First-principles data

Within HSE06, Ga2O3 [Pbcn] (-1% biaxial strain in the (100) plane) is found to have a theoretical minimum direct band gap of 4.619 eV. In experiments on unstrained Ga2O3 (β, C2/m), the smallest direct gap is 4.9 eV (ARPES). Within HSE06, triclinic AlRbBrCl<sub>5</sub> [P1, No. 1] is found to have a theoretical E<sub>g</sub> of 4.0 eV. tetragonal CaBaAsF [P4/nmm, No. 129] was studied in PBEsol, where its lowest zone-centre optic mode frequency (negative when imaginary) equals 41.84 1/cm. Within PBEsol, tetragonal ordered PtS<sub>0.5</sub>Se<sub>0.5</sub> [P-4m2, No. 115] is found to have a mean atomic volume of 20 A^3/atom. Within mBEEF, trigonal AlNbTiC [P-3m1, No. 164] is found to have a mean atomic volume of 14 A^3/atom. trigonal V<sub>4</sub>W<sub>2</sub>C<sub>5</sub>Si [P3m1, No. 156] was studied in r2SCAN, where its density equals 8.835 g/cm3, its mean nearest-neighbour distance equals 2.148 angstrom, its lattice parameter a equals 2.863 angstrom, its c lattice constant equals 17.47 angstrom and its mean first-shell distance ⟨R⟩ for the V site equals 2.120 angstrom. ZrPd2O6 [P-31m] was studied in PBEsol, where its theoretical minimum direct band gap equals 1.187 eV. Within HSE06, Bi2O3 [R-3c] is found to have a theoretical minimum direct band gap of 3.737 eV. In experiments on Bi2O3 (β, tetragonal, P-421c), the band gap is 2.58 eV. Within r2SCAN, tetragonal Al<sub>3</sub>Ga<sub>2</sub>InP<sub>6</sub> [P-4m2, No. 115] (at a pressure of 1.5 GPa) is found to have a mean atomic volume of 21 A^3/atom. tetragonal GaAgZr<sub>4</sub> [I422, No. 97] (-2.4% strain applied along the [100] axis) was studied in PBEsol, where its DOS within ~0.2 eV of E<sub>F</sub> equals 1.126 states/eV per atom, its E<sub>strain</sub> equals 3.489 meV per atom and its stress along the uniaxial loading direction (positive for tension) equals -2.012 GPa. orthorhombic PdY<sub>2</sub>Ge [Amm2, No. 38] was studied in r2SCAN-L, where its mean atomic volume equals 23 A^3/atom. Within HSE06, stannite-type CdCu<sub>2</sub>GeTe<sub>4</sub> (-0.8% strain applied along the [001] axis) is found to have a theoretical E<sub>g</sub> of 0.7 eV. tetragonal lithium zinc bromide [P-42m, No. 111] was studied in LDA, where its mean electronic dielectric constant ε<sub>∞</sub> equals 3.377, its zero-frequency electronic refractive index (directional average) equals 1.838 and its n<sub>e</sub> − n<sub>o</sub> equals -0.005. Within r2SCAN, Ta4CoSi [I422] (+0.8% uniaxial strain along [110]) is found to have a lattice parameter a of 6.173 angstrom, a c lattice constant of 4.962 angstrom, a density of 14.24 g/cm3, a mean nearest-neighbour distance of 2.580 angstrom, a minimum first-shell distance around Co of 2.481 angstrom and a longest Co bond length in the first coordination shell of 2.637 angstrom. Within r2SCAN+D3(BJ), CsNaZn2P2 [P4mm] is found to have a mean atomic volume of 24 A^3/atom. Within HSE06, tetragonal TlAlSb<sub>2</sub> [I-42d, No. 122] is found to have a bulk modulus B<sub>0</sub> of 46 GPa. tetragonal SnAu<sub>2</sub>Sc [P4/mmm, No. 123] was studied in PBEsol, where its Debye temperature (elastic) equals 212.0 K. Within PBEsol, rhombohedral AlNaTe<sub>2</sub> [R-3m, No. 166] is found to have a VRH shear modulus G of 23.63 GPa, a modulus of elasticity (Hill average) of 58.59 GPa, a c<sub>11</sub> of 84.28 GPa, a c<sub>12</sub> of 24.81 GPa and a c<sub>13</sub> of 17.18 GPa. Sc2NiGa3 [P3m1] was studied in PBEsol, where its DOS within ~0.2 eV of E<sub>F</sub> equals 0.611 states/eV per atom, its VRH shear modulus G equals 52.79 GPa, its modulus of elasticity (Hill average) equals 134.0 GPa, its c<sub>11</sub> equals 185.4 GPa, its c<sub>12</sub> equals 83.23 GPa and its c<sub>13</sub> equals 67.56 GPa. tetragonal TlLi<sub>2</sub>AsO<sub>4</sub> [I-42m, No. 121] was studied in r2SCAN, where its lowest zone-centre optic mode frequency (negative when imaginary) equals 66.72 1/cm, its mean electronic dielectric constant ε<sub>∞</sub> equals 3.749, its zero-frequency electronic refractive index (directional average) equals 1.936 and its n<sub>e</sub> − n<sub>o</sub> equals -0.018. tetragonal BiPb<sub>2</sub>Sr [P4/mmm, No. 123] was studied in r2SCAN, where its density equals 9.272 g/cm3, its mean nearest-neighbour distance equals 3.499 angstrom, its lattice parameter a equals 4.948 angstrom, its c lattice constant equals 5.201 angstrom and its average distance from the Pb site to its 12 nearest neighbors equals 3.559 angstrom. monoclinic SbNS<sub>2</sub>F<sub>6</sub> [C2/m, No. 12] was studied in r2SCAN+D3(BJ), where its theoretical minimum direct band gap equals 2.784 eV. Within WC, HfTiNi4 [F-43m] (remark: doubtful: it includes the strain energy of another functional's geometry) is found to have a formation energy of -0.4 eV/atom. Within MGGAC, Ga6Se5S [P3m1] is found to have an average electron effective mass of 0.57 m₀.